When monoclinic Na3FeF6 is calculated with r2SCAN+U (remark: the magnetic order is undecided), the largest atomic magnetic moment is 4.09 μB, the net magnetization is 0.00 T and the E(lowest non-FM order) − E(FM) is 0.0 meV per magnetic atom.